Ta₂Al, (101) slab, about 10 Å thick, with Ga for the outermost Al; WC; work function Φ 4.18 eV